DFT results

rhombohedral KNbO3 in R3m, V substituting for Nb, 25% V | HSE06 | lattice parameter along the a axis 5.633 Å | lattice parameter c 6.954 Å | doped-site bond distance d_avg, averaged over the 6 nearest neighbours 1.956 Å | volume change per atom -1.431 %
rhombohedral AlB3P4 in R3m, neutral B vacancy (site 1 of 3), 32 atoms/cell | PBEsol | density of electronic states g(E) within roughly 0.4 eV on either side of the Fermi level 0.200 states/eV per atom
tetragonal PbClI(1 0 0) slab in P4/nmm, 11.8-Å-thick slab | r2SCAN | electron affinity χ 3.98 eV
cubic HfRuRhIn in F-43m, Ga substitutional on In, site fraction 1/8 | r2SCAN | substitutional energy -0.43 eV